bare (110)-oriented molybdenum surface, surface Mo atom (bonded to H and 10 Mo; level with the adsorbate-free surface's top heavy atom; one of 2 alike) beside reacted Mo(C6H6)2 (split into C12H11Mo (on Mo) and H (on Mo)), θ = 0.89 nm⁻² by r²SCAN+rVV10 (remark: other products may be lower) => bond length Mo-H 1.93 Å, shortest bond length Mo-Mo 2.63 Å, longest bond length Mo-Mo 3.15 Å